First-principles data

r²SCAN gives a 2D slab of monoclinic ordered MoS0.5Se0.5Te (Cm) (N = 2 layers) a calculated energy band gap of 1.22 eV.
HSE06 gives monoclinic ordered BeZn2Te0.5Se2.5 (Cm) a calculated energy band gap of 2.25 eV.
HSE06 gives the (100) facet of tetragonal AuMnZn2 (I-4m2) (6.0 Å slab) a calculated energy band gap of 0.00 eV.
AM05 gives the (311) facet of L12 FePd3 (Pm-3m) (6.9 Å slab) a calculated energy band gap of 0.00 eV. In experiments on bulk FePd3 (Pm-3m), the band gap is 0 eV (a metal, no gap).
r²SCAN predicts that the (001) surface of LaGa3 (C2/m) (13.9 Å film) has a calculated energy band gap of 0.00 eV.
HSE06 predicts that the (100) facet of tetragonal C4MoTi3 (I4/mmm) (4.3 Å slab) has a calculated energy band gap of 0.00 eV.
HSE06 predicts that the (110) facet of tetragonal N2ScZr (P4/mmm) (9.0 Å slab) has a calculated energy band gap of 0.00 eV.
HISS gives the (100) surface of Na5HCl4 (I4/mmm) (5.9 Å film) a calculated energy band gap of 4.17 eV.
PBEsol predicts that a (10-10) thin film of Ba2S3Y (around 14 Å in thickness, indices relative to the ordered structure's axes, outermost Ba exchanged for Ca) has a calculated energy band gap of 0.00 eV.
HSEsol predicts that a (100) thin film of GeZr2 (~8 Å thick, outermost Ge replaced by Sn) has a calculated energy band gap of 0.00 eV.
r²SCAN predicts that the (110) facet of cubic CoGaRuTa (F-43m) (8.5 Å slab) has a calculated energy band gap of 0.00 eV.
HSE06 predicts that the (110) facet of monoclinic F5NiY (C2/c) (10.1 Å slab) (remark: not the ground state) has a calculated energy band gap of 5.54 eV.
r²SCAN predicts that Ag8SbP2 (C2/m) has a calculated energy band gap of 0.00 eV.
HSE06 gives the (010) surface of Mg2ZnSi (Amm2) (9.7 Å film) a calculated energy band gap of 0.00 eV.
HSE06 gives a (110) thin film of HfInPd2 (~10 Å thick, outermost In replaced by Sn) a calculated energy band gap of 0.00 eV.
HSE06 gives a (110) film of BAs (about 12 Å thick, with N for the outermost As) a calculated energy band gap of 0.59 eV.